1. CaMg4Ta (P-6m2): GGA-PBEsol electronic density of states near the Fermi level (within about 0.4 eV) 0.843 states/eV per atom